Computed values

We ran ωB97X-D3(BJ) on the Al(C₂H₄)(C₂H₅)₂ + H₂ abstraction channel of the gas-phase H + Al(C₂H₅)₃ reaction and found that its Hirshfeld charge on the Al in the first product is 0.48 e, its H-H distance (new bond in the second product) is 0.76 Å and its H-H Mayer bond order (new bond in the second product) is 1.00.